Simulation summary

| crystal | symmetry | theory | net moment [μB/atom] |
|---|---|---|---|
| Co₃Pt₇ | P4/mmm | r2SCAN+rVV10 | 0.86 |
| ordered In₀.₁₂₅Ga₀.₈₇₅Sb | F4̄3m | HSE06+D3 | 0.00 |
| Hf₃Fe₈Sn | R3m | DFT-r2SCAN | 1.33 |
| Zr₁₀Al₆O | P3̄1m | DFT-r2SCAN | 0.00 |
| Ra₄TiAs₄ | P4̄3n | r2SCAN+rVV10 | 0.00 |
| Bi4MgTe7 | P-3m1 | optB86b-vdW | 0.00 |
| SrRhBi₂ | Immm | DFT-r2SCAN | 0.00 |
| ScMo | Fd-3m | DFT-r2SCAN | 0.00 |